LAK on r2SCAN geometries gives substitutionally Al-doped w-CdSe (P6_3mc), Al on 6.25% of the Cd sites, 1.1×10²¹ cm⁻³ (periodic doping, neutral charge state, lattice vectors held at pristine r2SCAN+rVV10 values, SOC off) (remark: the same calculation in HSE06 missed its lab check) a computed band-gap change ΔE$_g$ for jellium electron doping of the pure host to the same carrier concentration of -0.008 eV, a blue shift of the absorption edge of the undoped host at the same electron concentration in jellium of 1.495 eV, a m*$_{opt}$ (undoped host + jellium, same electron concentration) of 0.472 m_0 and a bare plasma frequency ω$_p$ of the dopant-free host with equally many electrons in jellium of 1.79 eV.
rev-vdW-DF2 gives the band of the Zr-O stretch of O bonded to Mo and Zr (mixed with the Mo-O stretch of O bonded to Mo and three Zr; Mo-Cl stretch of Cl bonded to Mo; one mode per cell) at the reacting site after the step MoO2Cl2 → MoO2Cl* + Cl* on bare monoclinic ZrO2(-111) (1.3 nm² cell) (remark: such values missed their lab check in r2SCAN+rVV10; the product may have lower forms) a harmonic frequency of 465 1/cm.
r2SCAN on HSE06 geometries gives a substitutional gallium impurity at the aluminum site adjacent to a substitutional silicon impurity at the aluminum site in alpha-Al$_2$O$_3$ (charge 0, spin 1/2, about C3 symmetry, nucleus: O with 1 Si at 1.81 Å and 2 Al at 1.83 to 1.88 Å, 2.36 Å from the atom with the most spin, mean of 3 alike) (remark: this charge is never the stable one; in a test radical the isotropic part was over 25% off the all-electron value) an isotropic hyperfine parameter a for ¹⁷O of -47.0 MHz and a ¹⁷O dipolar hyperfine coupling T (A∥ = a$_{iso}$ + 2T) of -4.92 MHz.
r2SCAN gives a substitutional strontium impurity at the tantalum site in orthorhombic Ta$_3$N$_5$ (at the 4c position, 6 × N at ⟨d⟩ = 2.08 Å) (remark: this charge state isn't settled) a shortest Sr–N separation, defect charge +1 of 2.39 angstrom, a strontium displacement from the lattice site in the +1 charge state of 0.46 angstrom, a shortest Sr–N separation, defect charge 0 of 2.36 angstrom and a strontium displacement from the lattice site in the 0 charge state of 0.38 angstrom.
r2SCAN-D4//ωB97X-D3(BJ) predicts that the product-side complex on the gas-phase ligand-exchange pathway from PtH(CH$_3$)(CO)$_2$ + AlH$_3$ to PtH$_2$(CO)$_2$ + AlH$_2$(CH$_3$) (singlet spin state) (remark: not checked against measurements) has a ΔH_298 with respect to the isolated reactants of -134.3 kJ mol⁻¹.
finite-field PBEsol predicts that those unreacted O-H bonds that were held in place (5 per cell) around the step O-HfCl3* + H2 → O-HfHCl2* + HCl (earlier: HfCl4 binds at O-H and loses Cl as HCl) on α-cristobalite SiO$_2$(101) surface with 4.9 single silanol groups per nm² (simulation cell of 1.6 nm²) (remark: not checked against measurements; the product may have lower forms; each bond is taken as a local mode) has a post-reaction IR intensity summed over their stretching modes, with the field perpendicular to the surface of 167 km/mol.
harmonic transition-state theory on rev-vdW-DF2 predicts that the reaction HI* → H* + I* on Si-terminated MnP-type RhSi(011) (axes b < a < c) precovered with 8.8 I per nm² (A = 1.58 nm²) (remark: this method missed its lab check on clean surfaces' barriers; the barrier may be too high, as the path starts above the reactants' lowest state; the barrier may be too low, as DFT didn't follow the whole path) has a log10 of the rate constant of the forward reaction in s⁻¹ at 200 °C of 1.5, a log10 of the rate constant of the forward reaction in s⁻¹ at 300 °C of 3.3, a log10 of the rate constant of the forward reaction in s⁻¹ at 400 °C of 4.5 and a log10 of the unblocked reaction probability per gas-surface encounter at 300 °C (no blocking by the layer) of -8.8.
PBEsol gives the band of the Mo-O stretch of O bonded to Ge and Mo (one mode per cell) at the reacting site after the step MoO2Cl* → MoO2* + Cl* (earlier: MoO2Cl2 dissociates at its bond to Cl) on clean Ge(100)-p(2×2) with buckled dimers (simulation cell of 1.3 nm²) (remark: the product may have lower forms) a ⟨d⟩ of the stretching bonds of 1.872 angstrom.
LAK on r2SCAN geometries gives an O atom (bonded to 2 In, 1 Ga and 1 Zn; 2.70 Å from the defect) at an O vacancy with one H 3.4 Å away (charge -1; as H on metal; the missing O was bonded to 2 Ga and 2 Zn; the metals nearest to the vacant site are Zn at 1.3 Å, Zn at 1.6 Å, Ga at 2.3 Å, In at 2.8 Å and Ga at 3.2 Å) in amorphous InGaZnO$_4$ generated with a cooling rate of 3 K/ps (remark: such values missed their lab check; a learned potential made the glass; it may ionize in a larger cell; metals trap two of the electrons, and in HSE06 such forms are almost never as stable as charge +1) a ¹⁷O quadrupole coupling C_Q (eQV_zz/h) of 3.51 MHz.
ωB97X-D3(BJ) predicts that the gas-phase ligand exchange Al(CH3CH(CH3)O)(CH3)2 + SiCl(CH3)3 → Al(CH3)2Cl + Si(CH3)3(OCH(CH3)2) has a d(Al-O) for the reacting bond of reactant 1 of 1.70 angstrom, a first-reactant Mayer bond order for the Al–O bond that undergoes reaction of 1.14, an Al Hirshfeld charge (first reactant) of 0.61 e, a length of the reacting Si–Cl bond in the second reactant of 2.08 angstrom, a Mayer bond order of the second reactant's reacting silicon–chlorine bond of 1.09 and a Hirshfeld charge at the Si center of the second reactant of 0.39 e.
r2SCAN ΔSCF predicts that an O atom (of a hydroxyl; neighbours Zn at 1.98 Å (which has 4 O), In at 2.21 Å (3 O); H at 0.980 Å; 0.98 Å from the defect) at interstitial H (charge -1; as a hydroxyl; nearest metals Zn at 2.4 Å, In at 2.5 Å, Zn at 2.6 Å, In at 2.8 Å and In at 3.1 Å) in amorphous In-Zn mixed oxide with a molar In-to-Zn ratio of 2:1 (remark: a learned potential made the glass; metals trap two of the electrons, and in HSE06 such forms are almost never as stable as charge +1; includes a lasting rearrangement of the glass; without the cell's charged background, about 0.2 eV higher per unit of positive charge) has an O 1s chemical shift in binding energy, referenced to the average of all O sites in the defect-free film of 0.99 eV.
r2SCAN+rVV10 gives the band of the bend of SiH bonded to two Si and Sn (the lower in wavenumber of 2 such; one mode per cell) at the reacting site after the step SiH4(g) → SiH3* + H* (at the two atoms of one dimer (bare Si and bare Sn)) on clean Si(001)-2×1 (2.4 nm² cell) (remark: not checked against measurements; the product may have lower forms) a per-cell infrared absorption intensity for light polarized normal to the surface of 0.3 km/mol.